Simulation summary

DFT-HSE06 run on Si (elemental silicon), substitutional silver dopant (Ag_Si), charge -2, spin 1/2, about C1 symmetry, nucleus: Si with 4 Si at 2.36 to 2.37 Å, 7.64 Å from the atom with the most spin (remark: the isotropic part lacks core polarization) finished: principal ²⁹Si hyperfine value (smallest in size) = -26.4 MHz, principal ²⁹Si hyperfine value (middle in size) = -27.2 MHz, principal ²⁹Si hyperfine value (largest in size) = -37.1 MHz
r2SCAN-D4//ωB97X-D3(BJ) run on the gas-phase dissociation GaH3(PMe3) → GaH3 + PMe3 (remark: not checked against measurements) finished: bond dissociation energy at 0 K = 1.14 eV
DFT-r2SCAN run on AlN (aluminium nitride), cadmium replacing aluminum (Cd_Al), charge -1, atom: Al with 4 N at 1.83 to 1.91 Å, 3.1 Å from the defect finished: Bader charge of Al (ground state) = 2.40 e, change in the Bader charge of Al (from the perfect crystal) = 0.00 e
PBE0-D3(BJ) run on gas-phase reaction AlH2(EtCp) → AlH + cyclo[C(CH2CH3)CHCH2CHCH] (remark: the same calculation in ωB97M-V missed its lab check) finished: reaction enthalpy at 298 K = 212.7 kJ/mol, reaction entropy at 298 K and 1 bar = 138 J/(mol K)
transition-state theory on ωB97M-V//r2SCAN+rVV10 run on OH-terminated α-cristobalite SiO2(101), 4.9 single SiOH/nm², reaction O-H* + SiMe3(OEt) → O-SiMe3* + EtOH (first ligand exchange), cell cross-section 1.63 nm² parallel to the surface (remark: r2SCAN+rVV10 missed its lab check on barriers) finished: log10 of the rate constant of crossing the barrier in s⁻¹ (from the adsorbed state, 100 °C) = -5.8, log10 of the rate constant of crossing the barrier in s⁻¹ (from the adsorbed state, 200 °C) = -2.2, log10 of the rate constant of crossing the barrier in s⁻¹ (from the adsorbed state, 300 °C) = 0.2, log10 of the rate constant of crossing the barrier in s⁻¹ (from the adsorbed state, 400 °C) = 1.8
DFT-r2SCAN run on ruthenium at the Σ5 [001](210) symmetrical tilt grain boundary in fcc copper, taking the place of copper atoms, 7.0 solute atoms per square nanometre finished: shortest Ru-Cu distance = 2.65 Å, Bader charge of the Ru solute = -0.05 e, expansion normal to the boundary, relative to the clean one = 0.08 Å
DFT-r2SCAN run on In-Zn-O in the amorphous phase (In:Zn at. ratio 2:1), O atom (bonded to 3 In and 1 Zn; 3.07 Å from the defect) at an O vacancy (charge 0; the missing O was bonded to 3 In; nearest metals In at 1.4 Å, In at 2.1 Å, In at 2.4 Å, In at 3.3 Å and In at 3.3 Å) (remark: such values missed their lab check; a learned potential made the glass) finished: quadrupole coupling C_Q of ¹⁷O = -2.14 MHz, field-gradient asymmetry η = 0.68
r2SCAN-D4/SMD//B3LYP-D4 run on wet-etch step in which aqueous HF2⁻ breaks the Si-O bond of SiH(OH)2-OSiH3 (a cluster representing HSQ), 3 additional explicit H₂O, etchant at 1 mol L⁻¹, associative reaction path (remark: this method missed its lab check) finished: Gibbs energy barrier at 25 °C (largest rise from the reactants or any minimum reached first) = 30.3 kJ/mol, log10 of the Eyring rate per bond in s⁻¹ (25 °C, 1 mol/L of etchant) = 7.5
rev-vdW-DF2 run on IrF4 (space group Fdd2) (remark: open d shells are described poorly without a U) finished: highest phonon frequency, without LO-TO splitting = 646 cm-1, zero-point energy = 0.056 eV/atom, vibrational entropy at 298 K per mole of formula units = 122.3 J/(mol K)
RPBE run on Al2Sc (space group #227), V_Al-V_Sc divacancy (remark: not checked against measurements) finished: binding energy (positive if they attract) (Al vacancy and Sc vacancy) = 0.18 eV
DFT-r2SCAN run on added Y atom in a-SiN:H (H content 20 at.%), net charge +3, mean of per-cell minimum-energy sites (remark: the glass is a bond-switching model) finished: Bader charge of Y = 2.19 e, net spin moment = 0 μB
DD-PBE0 on HSE06 geometries run on InGaZnO4 (indium gallium zinc oxide) (space group #10), defect pair of zinc on the gallium site and silicon replacing gallium (Zn_Ga–Si_Ga), Ga and Zn ordered in rows, charge +1, spin 1/2, about C1 symmetry, nucleus: O with 2 Ga at 1.91 to 2.14 Å and 2 Zn at 1.98 to 2.01 Å, 2.64 Å from the atom with the most spin finished: isotropic ¹⁷O hyperfine coupling a = -11.5 MHz, axial ¹⁷O hyperfine coupling b (A∥ = a + 2b) = -11.1 MHz, quadrupole coupling eQVzz/h of ¹⁷O = -2.47 MHz, net spin on the atom (in its Voronoi cell) = 0.061 electrons
vdW-DF2 run on Ta(NtBu)(NEt2)3 adsorbed on Mo(110), with half a layer of O in threefold hollows (2×1), associative (non-dissociative) adsorption at 0.55 nm⁻² (remark: not checked against measurements) finished: adsorption energy (negative if bound) = -0.87 eV
B3LYP-D4/C-PCM run on first activated complex formed as HCl splits the silicon–oxygen bond of Si(OH)3-OSi(OH)3 (a cluster mimicking SiO2) in aqueous solution, 3 further explicit waters, etchant at 1 mol/L, its parts already together, associative path; at this point: Si-Cl forms and 2 H transfers finished: Si-O distance (bond to the leaving group) = 1.793 Å, magnitude of the imaginary frequency = 308 cm-1, Si-Cl distance (forming bond) = 2.424 Å, angle between the forming bond and the bond to the leaving group = 179 degrees
r2SCAN+rVV10 run on MeCHO adsorbed on TiN(111), with a full layer of O in the places of the next N, and H on one O in three, associative (non-dissociative) adsorption at 1.08 nm⁻² (remark: an idealized termination) finished: deformation energy of the surface = 0.05 eV, deformation energy of the adsorbate = 0.01 eV, interaction energy of the deformed adsorbate and surface = -0.69 eV, nonlocal dispersion term of the adsorption energy = -0.22 eV
transition-state theory on r2SCAN+rVV10 run on bare W(110), reaction AlMe2(OiPr) → AlMe(OiPr)* + Me* (AlMe2(OiPr) = isopropoxodimethylaluminium) at a full inhibitor layer of acetylacetone (enol) (bound by Hacac → C5H7O2* + ½ H2; 2.7 per nm²), 1.48 nm² cell, gas at 10 Pa (remark: not checked against measurements; from a constrained structure, not a true saddle; the product can fall back, so it assumes a further step that takes 1 s; with estimated vibrations) finished: log10 of the net rate per site in s⁻¹, ignoring competing reactions (150 °C) = -12.8, log10 of the net rate per site in s⁻¹, ignoring competing reactions (250 °C) = -13.4, log10 of the net rate per site in s⁻¹, ignoring competing reactions (350 °C) = -13.8